ZrBeSi (P-6m2); r²SCAN; phonon-limited resistivity at room temperature along the most conductive direction (r2SCAN): 12.93 μΩ-cm; resistivity anisotropy ρ_max/ρ_min (r2SCAN): 1.13; phonon-limited resistivity at 77 K from the Ziman formula (r2SCAN): 1.16 μΩ-cm; phonon-limited TCR at room temperature: 0.437 % per K; electron transport lifetime τ_tr at room temperature (Drude model, r2SCAN): 63.9 fs; plasma energy ħω_p (r2SCAN): 2.34 eV
cubic RbCaRhH6 (F-43m, cubic); HSE06; calculated minimum vertical gap between the valence and conduction bands: 4.19 eV
tetragonal Sc4Zr4Pt7Cu (P4/mmm, tetragonal); PBEsol; crystal density: 11.56 g cm⁻³; Fermi-level density of states: 0.73 per eV per atom
tetragonal Th2AlH4 (I4/mcm, tetragonal); r2SCAN+rVV10; average volume per atom: 13.4 Å^3/atom
cubic BaSrMgTeO6 (F-43m, cubic); r²SCAN; total magnetic moment per atom: 0.00 μ_B/atom
rhombohedral Li4AgH3 (R-3m, rhombohedral), wavelength: 633, thickness: 10; r²SCAN; reflectivity difference ΔR between polarisations at λ = 633 nm: 59 points
filled skutterudite SrOs4As12; a learned potential, quasi-harmonic to first order, on a structure that the potential relaxed and DFT didn't; mean linear thermal expansivity at room temperature calculated with a machine-learned force field (MLFF): 7.4 ppm/°C; average linear CTE (300–1000 K, MLIP): 7.8 ppm/°C; Grüneisen parameter γ at room temperature (MLIP): 1.50; (∂P/∂T)_V at room temperature from a machine-learned interatomic potential: 3.17 MPa/K; α_a(300 K) from a machine-learned interatomic potential: 7.4 ppm/°C; b-axis CTE at room temperature (ML potential): 7.4 ppm/°C
orthorhombic Li2IrAu (Imm2, orthorhombic); r²SCAN; total magnetic moment per atom: 0.11 μ_B/atom
Rb5Na7Lu4F24 (P1); r²SCAN; static dielectric constant ε_0: 8.1
rhombohedral VBe4C3 (R-3m, rhombohedral); time-dependent LDA; position of the main maximum of −Im(1/ε) in TD-DFT: 24.4 eV
hexagonal LiScSi (P-62m, hexagonal); r²SCAN; solar-weighted absorptance of a planar surface: 49 %; plasmonic quality factor −ε_1/ε_2 at 633 nm: 0.00; optical reflectance for 633 nm light: 55 %; daylight transmittance at a film thickness of 10 nm: 20 %; reflectivity difference ΔR between polarisations at λ = 633 nm: 4 points; imaginary part of the interband dielectric function averaged over 800–2500 nm: 16.5
Os2VGa (Fm-3m); PBEsol; ρ(300 K): 25.4 μΩ-cm